| formula | space group | method | states at the Fermi level per eV per atom of its element (Ca 3d) | states at the Fermi level per eV per atom of its element (Sc 3d) | states at the Fermi level per eV per atom of its element (Hf 5d) | states at the Fermi level per eV per atom of its element (Sb 5s) | states at the Fermi level per eV per atom of its element (Sb 5p) |
|---|---|---|---|---|---|---|---|
| Ca2ScHfSb4 | P2/m | r²SCAN+rVV10 | 0.13 | 0.18 | 0.18 | 0.004 | 0.34 |